Simulation summary

Within GGA-PBEsol, Al2 Fe3 Ge1 (10$\bar{1}$0) in P6$_{3}$/mmc, #194 (12.6 Å film) is found to have a magnetization M of 0.8 μB per atom.
Within r2SCAN meta-GGA, Ni1 Rh4 Ru1 in Pm, #6 is found to have a magnetization M of 0.3 μB per atom.
Within MGGAC, SrCo2PAs in I4mm is found to have a magnetization M of 0.2 μB per atom.
Within HSE06 hybrid DFT, EuI2 in Pnma is found to have a magnetization M of 2.3 μB per atom.